First-principles data

NiSn3Pb (space group C2221) was studied in PBEsol (remark: doubtful: the cell and its end members may not have kept one structure), where its mixing enthalpy with respect to I4/mmm NiSn4 and I4/mmm NiPb4 equals 9.041 meV atom⁻¹.